Calculated properties

Task: estimate the r²SCAN result for tetragonal Pt5ZrP (P4/mmm).
Answer: unscreened Drude plasma frequency ħω_p 3.24 eV, lowest bare plasma energy over all polarisations 2.92 eV, ħω of the lowest plasmon 21.85 eV, solar absorptivity of the opaque material 45 %, visible transmittance T_vis at a film thickness of 10 nm 16 % and width of the hyperbolic region 0.00 eV

Q: What does HSE06 give for monoclinic LaTeO4Cl (C2/m)?
A: The calculated band gap E_g is 3.74 eV.